crystal  symmetry  system  theory  remark  result  experiment
VMoN2  No. 187  (11-20) slab, 6.9 Å thick layer  optB88-vdW  doubtful: it includes the strain energy of another functional's geometry  surface energy 2.81 J/m2  -
Fe2CoPd  P4/mmm  (110) surface, 3.8 Å film  PBEsol  -  surface energy 2.30 J/m2  -
Zr2N  No. 136  (001) slab, 8.2 Å thick layer  rev-vdW-DF2  -  work function 3.27 eV  -
YSeH  No. 187  Ca substitutional on Y, biaxially strained by +0.5% in the ordered crystal's own (0001) plane, 1 out of 8  PET-OMat-S (machine-learned potential)  -  substitution energy 1.10 eV  -
Mo2WO9  No. 65  -  PBE  -  bulk modulus 166 GPa  -
TiNbO4  No. 119  (100) slab, 3.9 Å thick layer  PBE  -  density of states within about 0.2 eV of the Fermi level 0.434 states/eV per atom  -
SiGe  No. 51  (001) slab, d_slab = 22.0 Å, hydrogen termination  HSE06@PBE  -  theoretical band gap 1.23 eV  Si0.5Ge0.5 (alloy, amorphous): optical gap 1.43 eV (film, hydrogenated a-Si,Ge:H, about 50 at.% Ge, magnetron sputtered, Tauc plot)
GeIn2Te4  -  neutral antisite Ge on the In sublattice in a sheet, simulation box of 28 atoms  PBEsol  -  density of states within about 0.4 eV of the Fermi level 0.331 states/eV per atom  -
ZnSiO3  No. 155  neutral antisite Si on the Zn sublattice, simulation box of 40 atoms  HSE06@PBE  -  theoretical widest gap near the Fermi level 2.960 eV; theoretical gap between filled and empty levels 2.582 eV  -
W2S3Te  No. 26  free-standing 2D crystal, 1L  CHGNet 0.3.0+D3(BJ) (machine-learned potential)  -  cleavage energy 0.53 J/m2  -
W2AlN  No. 194  neutral Al vacancy defect, simulation box of 32 atoms  PBEsol  -  mean outward shift of the defect site's first shell of neighbours 0.000 Å; largest shift of a host atom 0.027 Å  -
PbFCl-type SrFBr  -  (100) slab, 10.5 Å thick layer  revPBE  -  electron affinity 1.41 eV  -
CsAg4Se3  P4/mmm  Br substituting for Se (4-fold site), 1 in 12  LDA  -  substitution energy -1.26 eV  -
SnO  -  In substitutional on Sn in a sheet, 25% In doping  PBEsol  -  height between the outermost atoms 2.323 Å; mean distance from the doped site to its 4 nearest neighbours 2.215 Å; change in area per atom 2.426 %  -
BAlAsSb  No. 160  (11-20) slab, 7.7 Å thick layer  MACE-MPA-0 (machine-learned potential)  -  surface energy 0.55 J/m2  -
LaAuGe  No. 186  (11-20) slab, 6.7 Å thick layer  PBEsol  -  surface energy 1.29 J/m2  -
RbGaF4  No. 119  (100) slab, 14.8 Å thick layer  PBE  doubtful: it includes the strain energy of another functional's geometry  surface energy 0.02 J/m2  -
Li2AgSn  No. 216  Au substitutional on Ag, 1/8 substitution  PBE  -  density of states within about 0.4 eV of the Fermi level 0.262 states/eV per atom  -
RhCo  No. 187  -  SevenNet-l3i5 (machine-learned potential)  -  bulk modulus 184 GPa  -
CdZnS2  No. 160  -  PBE  -  volume 22.9 Å³/atom  -
GeSb2S2Te2  R3m  sheet, 1 layer  r2SCAN+rVV10  doubtful  electron affinity 3.81 eV  -
Cs2Y2Cd2TeSe5  No. 38  -  PET-OMat-S+D3(BJ) (machine-learned potential)  -  volume 32.3 Å³/atom  -
Ti4C3  No. 12  Pb substitutional on Ti (site 1 of 2), biaxial ε_∥ = +3% on (10-10), 25% Pb  PBEsol  -  lattice constant a 6.253 Å; lattice constant b 3.623 Å; lattice constant c 8.570 Å; mean distance from the doped site to its 4 nearest neighbours 2.308 Å; change in volume per atom 7.319 %  -
Al3Sb2As  P3m1  (11-20) surface, 8.6 Å film  PBE+D3(BJ)  -  ionization energy 4.99 eV  -